## TaTe4 (P4/mcc), -3.6% biaxial strain in the (001) plane
GGA-PBEsol results
remark: without LO-TO splitting
highest optical phonon frequency at Γ: 189 1/cm

## Pt10GaAlP2 (Pmmm, no. 47)
WC results
DOS within ~0.4 eV of EF: 0.203 states/eV per atom

## Li2H2SeO5 (P21, no. 4), uniaxial strain ε = -2.4% along [001]
HSE06@PBE results
computed smallest direct gap: 6.259 eV

## NiFe (P-6m2, no. 187), uniaxial strain ε = -0.8% along [1-100]
LDA results
DOS within ~0.2 eV of EF: 1.038 states/eV per atom
average Fermi velocity: 3.031 10⁵ m/s
spin polarisation of the electronic states near the Fermi level: -31.66 %
highest spin moment of any atom: 2.245 μ_B
measured: unstrained Fe0.5Ni0.5 (alloy, Fm-3m): ordered moment 2.54 μB (single crystal, for Fe, 300 K, disordered, neutron scattering)

## Pt4GeSi3 (R3m, no. 160)
PET-OMat-S (machine-learned potential) results
remark: without LO-TO splitting
highest optical phonon frequency at Γ: 307 1/cm

## Fe3AlH (Pm-3m)
r²SCAN results
net magnetization: 1.38 μB/atom

## Hf2Ti3N5 (R-3m, no. 166), uniaxial strain ε = -1.5% along [0001]
GGA-PBEsol results
DOS within ~0.2 eV of EF: 0.389 states/eV per atom

## SnGeSeTe (Pm), +1.8% shear strain between [100] and [010]
r²SCAN+rVV10 results
electron effective mass: 0.26 m_e

## Sn2Ge5Si (R3m, no. 160), (0001) biaxial strain, ε = -3%
GGA-PBEsol results
DOS within ~0.2 eV of EF: 0.223 states/eV per atom

## MnFePd3Pt3 (P2/m, no. 10)
GGA-PBEsol results
net magnetization: 1.08 μB/atom

## VPtS4 (P2/m, no. 10), under an applied pressure of 2 GPa
LDA results
DOS within ~0.2 eV of EF: 0.447 states/eV per atom
spin polarisation of the electronic states near the Fermi level: 67.55 %
highest spin moment of any atom: 0.937 μ_B

## TaMoSe3Te (P3m1), -1% uniaxial strain along [1-100]
rev-vdW-DF2 results
strain averaged over the two transverse directions: 0.222 %

## MgI2 (R-3m), +3% biaxial strain in the (0001) plane
r²SCAN+rVV10 results
strain energy: 10.84 meV/atom
average of the two in-plane principal stresses (tension taken as positive): 1.622 GPa

## chalcopyrite LiGaSe2
GGA-PBEsol results
static dielectric constant ε0: 8.7

## Mg2Cd2SeTe3 (Pmmm)
r²SCAN results
average volume per atom: 26.1 A^3/atom

## halite (NaCl)
GW (G0W0@PBE) results
computed energy gap: 8.18 eV
measured: band gap 9.1 eV